Computed values

At the RPBE level, Pd at the coincidence interface of Ru(0001) with N-terminated TiN(111) (one solute atom per 1.01 nm², matched at 16:13 surface cells, rotated by 13.9°, TiN strained by 0.3% and 0.3%) (remark: the same calculation in r2SCAN missed its lab check; an idealized interface, with no sites tried inside the TiN) shows a change in Griffith work of interfacial separation per solute atom (Rice-Wang, negative if embrittling), solute on the TiN fracture surface of 0.68 eV.
According to r2SCAN meta-GGA, interstitial N at the coincidence interface of Pnma NiSi(010) with Ta-terminated WC-type TaN(0001) (one impurity atom per 1.42 nm², near-coincidence match of 5:19 surface cells, in-plane rotation 7.4°, misfit accommodated by straining TaN 3.5% and -3%) (remark: this method missed its lab check; an idealized interface, with no sites tried inside the TaN; the host has moments that may be an artifact; the conductor would break within itself first) has a change in Griffith work of interfacial separation per solute atom (Rice-Wang, negative if embrittling), solute on the NiSi fracture surface of 0.19 eV and an areal change in work of separation caused by the solute (negative if embrittling), solute on the NiSi fracture surface of 0.02 J/m2.